DFT results

formula, case, functional, remark, log10 of the uptake rate on Mo(110) over that on SiO2 (250 °C), log10 of the uptake rate on Mo(110) over that on SiO2 (400 °C), log10 of the uptake rate on Mo(110) over that on SiO2 (550 °C)
bare Mo(110) as against amorphous SiO2 with 4.1 × 10¹⁴ OH/cm², "initial uptake of MoCl5 after the inhibitor 2,2,6,6-tetramethyl-3,5-heptanedione (enol) (100 Pa; a full layer wherever it stays), at 10 Pa precursor", transition-state theory on optB88-vdW//r²SCAN+rVV10 (no better than guessing on published processes), "r2SCAN+rVV10 missed its lab check on sticking probabilities; first steps on ideal surfaces, not a film's selectivity; one patch of a glass that a learned potential made; the slab has a lower form; this approach missed its lab check on selectivity; uptake on Mo(110) may be too high; uptake on SiO2 may be too low", 8.3, 7.7, 7.2